| Crystal | System | Method | Remark | Stacking energy relative to AcBbA BcCaB [meV per unit cell] | Vertical distance between the nearest atomic planes of adjacent layers [Å] | Electrostatic potential offset between vacuum plateaus (top minus bottom) [mV] |
|---|---|---|---|---|---|---|
| bilayer of α-In2Se3-type Al2Se3 (fourfold side down) on α-In2Se3-type Al2Se3 (fourfold side up) with its upper layer shifted 1/6 of the cell's long diagonal from AcBbA AbBcA stacking | sites lettered from the bottom, anions in capitals, AcBbA BcCaB is at 1/3 | r2SCAN+rVV10 | not checked against measurements | 37.70 | 3.674 | 0.8 |